DFT results

[PBE] LiBeAs [#129], (100) slab, 5.6 Å thick film: electron affinity = 3.7 eV
[r²SCAN] alpha-iron(III) oxide, (0001) slab, 8.8 Å thick film: electron affinity = 3.6 eV; vs expt.: Fe2O3 (α, R-3c): electron affinity = 4.5 eV
[HSE06@PBE] GaBN2 [#160], (11-20) slab, 7.2 Å thick film: electron affinity = 2.9 eV
[PBEsol] TiO2, (001) film, about 9 Å thick, with S for the outermost O: electron affinity = 5.2 eV
[PBEsol] ScAlN2 [#156], (11-20) slab, 8.4 Å thick film: electron affinity = 2.2 eV
[PBEsol+D3] Sn3SSe5 [Cm], sheet, 2 layers (remark: doubtful): electron affinity = 5.1 eV
[HSE06@PBE] Cd2ZnS2Se [#119], (100) slab, 8.1 Å thick film: electron affinity = 4.0 eV
[optB86b-vdW] Si4H, sheet, with Cl for the outermost H: electron affinity = 5.0 eV
[PBEsol] InGa2PAs2 [Imm2], (100) surface, 6.1 Å film: electron affinity = 4.8 eV
[HSE06] lead(II) fluoride, (001) slab, around 8 angstroms thick, outermost lead swapped out for tin: electron affinity = 2.1 eV
[r²SCAN] GaTe, sheet: electron affinity = 3.4 eV
[LDA] Hf2ZrS6 [#12], nanosheet, 2-layer-thick film: electron affinity = 5.6 eV
[PBE] Li2HCl [#166], (11-20) slab, 15.0 Å thick film: electron affinity = 1.8 eV
[PBE] cotunnite-type CaH2 [Pnma], (010) surface, 7.1 Å film: electron affinity = 1.1 eV
[PBE0] SnSi2 [#141], (101) slab, hydrogen-terminated film, 8.0 Å thick: electron affinity = 3.1 eV
[PBE] GeSi2N4 [#11], (010) slab, 6.0 Å thick film: electron affinity = 4.5 eV